Computed values

[r2SCAN+D3(BJ)-ATM] LiSr2AgO4 (space group P4/mmm), neutral Sr vacancy, 32-atom cell, from the pure elements: formation energy = 9.42 eV
[r2SCAN meta-GGA] Heusler ZrAu2In (space group Fm-3m), neutral H interstitial, 32-atom cell, from the pure elements (remark: doubtful): formation energy = 1.17 eV
[HSE06 hybrid DFT] CsFeMo2O8 (space group P-3, #147), neutral Cu interstitial, relative to the pure elements, supercell of 36 atoms (remark: not the ground state; doubtful: it includes the strain energy of another functional's geometry): formation energy = 1.15 eV
[HSE06 hybrid DFT] Ca2AuGa (space group P4/mmm, #123), neutral Ga monovacancy, relative to the pure elements, supercell of 32 atoms (remark: doubtful: it includes the strain energy of another functional's geometry): formation energy = 0.84 eV
[r2SCAN+rVV10] In3Ga2P4Sb (space group P1, #1), neutral antisite Ga on the In sublattice (site 1 of 3), relative to the pure elements, supercell of 40 atoms: formation energy = -0.15 eV
[r2SCAN+SOC] TaRu2Rh (space group P4/mmm), neutral Ru-on-Rh antisite, 32-atom cell, from the pure elements: formation energy = 0.60 eV
[DFT-LDA] Hg2Sb2O7 (space group Fd-3m), neutral Hg vacancy, 44-atom cell, from the pure elements (remark: doubtful: it includes the strain energy of another functional's geometry): formation energy = 3.84 eV
[DFT (PBEsol)] TaMo7 (space group P4/mmm, #123), neutral C interstitial, 32-atom cell, Ta-rich growth conditions: formation energy = 1.24 eV
[SevenNet-l3i5 (machine-learned potential)] Co2AgAl3 (space group P4/mmm, #123), neutral Al monovacancy (8-fold site), relative to the pure elements, supercell of 24 atoms: formation energy = 3.19 eV
[PET-OMat-S (machine-learned potential)] Zr2TiMo3N6 (space group P312, #149), neutral Mo monovacancy (site 1 of 3), relative to the pure elements, supercell of 36 atoms: formation energy = 1.12 eV
[r2SCAN meta-GGA] GeSi11 (space group P31m, #157), neutral Si monovacancy (site 4 of 5), 36-atom cell, Ge-rich growth conditions: formation energy = 3.86 eV
[HSE06 hybrid DFT] Ta2Nb6AsP7 (space group Amm2, #38), neutral P interstitial, relative to the pure elements, supercell of 32 atoms (remark: doubtful: it includes the strain energy of another functional's geometry): formation energy = 3.01 eV
[HSE06+D3(BJ)] ZrSnS3Se (space group Cm, #8), neutral Zr monovacancy, relative to the pure elements, supercell of 36 atoms (remark: doubtful: it includes the strain energy of another functional's geometry): formation energy = 7.20 eV
[revTPSS] CuO (space group P4_2/mmc, #131), neutral O monovacancy, (001) biaxial strain ε = +1.5%, 32-atom cell, Cu-rich limit (remark: doubtful: it includes the strain energy of another functional's geometry): formation energy = 0.91 eV
[MACE-MPA-0 (machine-learned potential)] SnGe4SiN8 (space group F-43m, #216), neutral O interstitial, relative to the pure elements, supercell of 28 atoms: formation energy = 0.63 eV
[rVV10] HfZrSe3Te (space group C2/m, #12), neutral Se monovacancy (next to 2 Hf and 1 Zr), relative to the pure elements, supercell of 36 atoms: formation energy = 2.86 eV
[HSE06 hybrid DFT] Sr3Pd4Sb4 (space group Immm, #71), neutral Sb monovacancy (5-fold site), relative to the pure elements, supercell of 33 atoms (remark: doubtful: it includes the strain energy of another functional's geometry): formation energy = 3.08 eV
[r2SCAN+SOC] TaW3SSe7 (space group Cm, #8), neutral Se monovacancy (site 3 of 7), relative to the pure elements, supercell of 24 atoms (remark: doubtful: it includes the strain energy of another functional's geometry): formation energy = 2.39 eV
[MACE-MPA-0+D3(BJ) (machine-learned potential)] Y2InAlN4 (space group Pm), neutral Al vacancy, 32-atom cell, from the pure elements: formation energy = 6.01 eV
[SOGGA] SrPt4ZnSb (space group P-1), neutral Pt vacancy (site 3 of 4), 42-atom cell, from the pure elements (remark: doubtful: it includes the strain energy of another functional's geometry): formation energy = 2.36 eV
[r2SCAN meta-GGA] ZrTi2VS8 (space group P-1), neutral S vacancy (site 3 of 4), 36-atom cell, from the pure elements: formation energy = 1.48 eV
[r2SCAN meta-GGA] PdCu (space group R-3m, #166), neutral C interstitial, 32-atom cell, Pd-rich growth conditions (remark: doubtful): formation energy = 1.69 eV
[DFT (PBEsol)] Zr2PdS4 (space group I4_1/amd, #141), neutral S monovacancy, relative to the pure elements, supercell of 28 atoms: formation energy = 3.61 eV
[r2SCAN meta-GGA] Sr2AuBi (space group P4/mmm, #123), neutral Sr monovacancy, relative to the pure elements, supercell of 32 atoms: formation energy = 2.29 eV
[DFT (PBEsol)] Ba2YAg3Bi4 (space group P-4m2, #115), neutral H interstitial, relative to the pure elements, supercell of 30 atoms: formation energy = -0.49 eV
[DFT-LDA] Ga3AlSb4 (space group C222_1, #20), neutral Ga monovacancy (site 1 of 2), relative to the pure elements, supercell of 32 atoms (remark: doubtful: it includes the strain energy of another functional's geometry): formation energy = 2.65 eV
[SG4] TaNb6MoC4 (space group P3m1), neutral C vacancy (site 2 of 4), 48-atom cell, from the pure elements (remark: doubtful: it includes the strain energy of another functional's geometry): formation energy = 3.21 eV
[r2SCAN+SOC] TlIn4I5 (space group Immm, #71), neutral Cu interstitial, relative to the pure elements, supercell of 30 atoms (remark: doubtful: it includes the strain energy of another functional's geometry): formation energy = 2.14 eV
[r2SCAN meta-GGA] Be2CdHgTe4 (space group I-4, #82), neutral Hg monovacancy, relative to the pure elements, supercell of 40 atoms: formation energy = 2.09 eV
[MACE-MPA-0 (machine-learned potential)] NaLuPd6O8 (space group Pm-3, #200), neutral O monovacancy, relative to the pure elements, supercell of 32 atoms: formation energy = 3.05 eV
[r2SCAN meta-GGA] NiIn6Bi2 (space group P31m), neutral Bi interstitial, 27-atom cell, from the pure elements (remark: doubtful: the cell, or its vacuum, may be too small for this result): formation energy = 0.14 eV
[DFT (PBEsol)] Sr2Rh5Zn5 (space group Pmmm, #47), neutral antisite Rh on the Zn sublattice (next to 4 Rh and 4 Zn), relative to the pure elements, supercell of 24 atoms: formation energy = 0.63 eV